First-principles data

pristine NiSi(010) in the Pnma setting with b as the smallest lattice parameter, surface Si atom (bonded to 4 Ni and Si, and to Si of the adsorbate; 0.2 Å above the adsorbate-free surface's top heavy atom; one of 2 alike) beside reacted SiF2 (split into FSi (on Ni and Si) and F (on Si)), surface concentration Γ = 0.89 nm⁻² | r2SCAN+rVV10 (remark: the thin slab distorts; the surface is metastable, as it has a lower form; other products may be lower) | smallest bonded Si–Ni distance 2.27 Å | longest Si-Ni bond distance 2.48 Å | Si-Si bond distance 2.55 Å | distance from Si to the bonded Si atom of the adsorbate 2.38 Å